First-principles data

| Crystal | System | Theory | Remark | Result |
|---|---|---|---|---|
| aqueous Si-N scission with F⁻ as the etching species (Si(CH2SiH3)(OH)2-NHSiH3 cluster for SiCN) | 3 further explicit waters, etchant at 1 mol/L, associative path | PBE0-D3(BJ)/SMD//B3LYP-D4 | this method missed its lab check; in ωB97M-V/SMD it lies below a neighboring minimum, so is no barrier from that side | Gibbs energy of the third transition state relative to the separated reactants (Si-N breaks and H transfer, 25 °C) 62.4 kJ/mol |
| HF2⁻-induced splitting of MoO2(OH)-OMoO2OH (MoO3 model cluster) at its Mo–O bond under aqueous conditions | 3 further explicit waters, etchant at 1 mol/L, a path on which the metal first binds the new group | PBE0-D3(BJ)/SMD//B3LYP-D4 | this method missed its lab check; in ωB97M-V/SMD it lies below a neighboring minimum, so is no barrier from that side; includes the metal's uptake of water; the metal may hold too few waters; forms with a further bridge, which can be much lower, were left out | Gibbs energy of the third transition state relative to the separated reactants (Mo-O breaks, 25 °C) -8.7 kJ/mol |